First-principles data

- Li3Sc5Te8 in R-3m: DFT-r2SCAN bulk modulus 47 GPa